Ba3YMnS6 in R-3c, no. 167 / r²SCAN+rVV10 / plasma frequency ωp: 1.06 eV / rms electron group velocity at EF: 1.93 ×10⁵ m/s / product of resistivity and mean free path: 85.5 ×10⁻¹⁶ Ω m² / ωp,min: 1.02 eV / highest plasma frequency ωp in any direction: 1.08 eV / product of resistivity and electron mean free path along the most favourable axis: 83.1 ×10⁻¹⁶ Ω m²
Zr5ZnSb2 in I4/mcm / DFT (r2SCAN) / electronic DOS at the Fermi energy: 0.60 per eV per atom
CsMgInF6 in Imma, no. 74 / DFT (r2SCAN) / energy separation ΔE to the next valence band: 0.00 eV
VFeGe in C2/m, no. 12 / DFT (r2SCAN) / electronic DOS at the Fermi energy: 0.60 per eV per atom